Calculated properties

orthorhombic FrPdH (Cmcm) / DFT-PBEsol / shear modulus (Hill average): 5.94 GPa / Young's modulus (Hill average): 16.23 GPa / Poisson's ratio (Hill average): 0.366 / longitudinal speed of sound in a polycrystal: 2.002 km/s / transverse speed of sound in a polycrystal: 0.921 km/s
orthorhombic CoCuAu8 (Cmmm) / PET-OMat-S (machine-learned potential) (remark: not the ground state; doubtful: it relaxed to a cell whose proportions differ from the given one's by over 8%) / shear modulus (Hill average): 16.97 GPa / Young's modulus (Hill average): 48.84 GPa / Poisson's ratio (Hill average): 0.439 / longitudinal speed of sound in a polycrystal: 3.042 km/s / transverse speed of sound in a polycrystal: 1.003 km/s / elastic Debye temperature: 132.9 K
VNb2Mo5 (I4/mmm) / PET-OMAD-S (machine-learned potential) / shear modulus (Hill average): 71.67 GPa / Young's modulus (Hill average): 194.0 GPa / elastic constant C11: 366.8 GPa / elastic constant C12: 149.2 GPa / elastic constant C13: 147.4 GPa / elastic constant C33: 365.6 GPa
rhombohedral In6GaP3As4 (R3m) / PET-OMat-S (machine-learned potential) / shear modulus (Hill average): 28.76 GPa / Young's modulus (Hill average): 73.14 GPa / elastic constant C11: 96.46 GPa / elastic constant C12: 33.75 GPa / elastic constant C13: 28.32 GPa / elastic constant C33: 106.8 GPa